formula; system; functional; remark; harmonic free energy of adsorption at 10 Pa (200 °C) [eV]; harmonic free energy of adsorption at 10 Pa (300 °C) [eV]; harmonic free energy of adsorption at 10 Pa (400 °C) [eV]
cyclo-CH2CH2CH2CH2CH2 adsorbed on Mo(321); -; optB88-vdW//rev-vdW-DF2; the same calculation in rev-vdW-DF2 missed its lab check on binding energies; 0.57; 0.83; 1.08
C2H6* on the Si-terminated RhSi(011) surface (MnP structure type, axes b < a < c); -; r2SCAN+rVV10//rev-vdW-DF2; the same calculation in rev-vdW-DF2 missed its lab check on binding energies; 0.65; 0.84; 1.02
Al(C2H5)2(C5H7O2) at the Al/Rh-terminated RhAl (110) surface; acac: acetylacetonate; r2SCAN+rVV10//rev-vdW-DF2; the same calculation in rev-vdW-DF2 missed its lab check on binding energies; -0.35; 0.00; 0.35
C2H2 on Si-terminated tetragonal WSi2(112); -; r2SCAN+rVV10//rev-vdW-DF2; the same calculation in rev-vdW-DF2 missed its lab check on binding energies; -1.26; -0.99; -0.73